First-principles data

DFT-HSE06 gives C32H24N2O2 (C2) a calculated electronic band gap of 2.96 eV.
DFT-r2SCAN gives La2Rh3ZnGe4 (P-4m2) a calculated electronic band gap of 0.00 eV.
DFT-HSE06 gives monoclinic Ca$_{3}$Mn$_{2}$WO$_{9}$ (P2$_{1}$/c, no. 14) a calculated electronic band gap of 1.20 eV.
DFT-HSE06 predicts that Rb2HgGeBr6 (R-3) has a calculated electronic band gap of 0.99 eV.
DFT-HSE06 gives Gd3NbO7 (Pc) a calculated electronic band gap of 4.46 eV.
r²SCAN+U gives GdNi7O12 (Im-3) a calculated electronic band gap of 0.00 eV.
DFT-r2SCAN predicts that Fe2NiPt6 (Fmmm) has a calculated electronic band gap of 0.00 eV.
DFT-HSE06 gives Fr2TlAgI6 (Fm-3m) a calculated electronic band gap of 0.00 eV.
DFT-HSE06 predicts that monoclinic Ba$_{3}$SnP$_{3}$ (P2$_{1}$/c, no. 14) has a calculated electronic band gap of 1.37 eV.
DFT-r2SCAN gives monoclinic Sr$_{2}$AcNpN$_{4}$ (P2/m, no. 10) a calculated electronic band gap of 0.35 eV.
DFT-HSE06 predicts that trigonal LaCePt$_{2}$Sb$_{2}$ (P3m1, no. 156) has a calculated electronic band gap of 0.00 eV.
DFT-r2SCAN predicts that Tb2Ni2Sn (P4/mbm) (remark: 4f levels left out) has a calculated electronic band gap of 0.00 eV.
DFT-r2SCAN gives BaMgAgZn₂ (Imm2) a calculated electronic band gap of 0.00 eV.
DFT-r2SCAN predicts that Rb4U3SnO12 (Im-3m) has a calculated electronic band gap of 1.18 eV.
DFT-r2SCAN predicts that monoclinic Sc$_{2}$Rh$_{2}$Ga$_{3}$Ge (Cm, no. 8) has a calculated electronic band gap of 0.00 eV.
DFT-HSE06 predicts that tetragonal NaMnAs (P4/nmm, no. 129) has a calculated electronic band gap of 1.64 eV.